{"compound": "BaZnSb8", "space_group": "P4/nmm", "method": "r2SCAN+rVV10", "crystal density [g/cm^3]": 6.67, "E_compound − E_competing phases [meV atom⁻¹]": 62, "cohesive energy (E_coh) [eV/atom]": 2.87, "density of states at the Fermi energy [per eV per atom]": 0.36}